amorphous InGaZnO4 (cooled at 270 K/ps), O atom (bonded to 2 In, 1 Ga and 1 Zn; to 2 In and 1 Ga without the defect; 2.05 Å from the defect) at an O vacancy holding one H (charge -1; as H on metal; the missing O was bonded to 1 In, 1 Ga and 1 Zn; nearest metals Zn at 1.5 Å, Ga at 2.0 Å, In at 2.8 Å, In at 3.2 Å and Ga at 3.3 Å) | r2SCAN meta-GGA (remark: not checked against measurements; a learned potential made the glass; it may ionize in a larger cell; metals trap two of the electrons, and in HSE06 such forms are almost never as stable as charge +1; without the cell's charged background, about 0.2 eV higher per unit of positive charge; with the core hole its sign may differ) | initial-state O 1s core-level binding energy shift relative to the O average in the defect-free film: -0.33 eV | ΔE_B(O 1s, initial state) with respect to the same site in the defect-free cell: -0.33 eV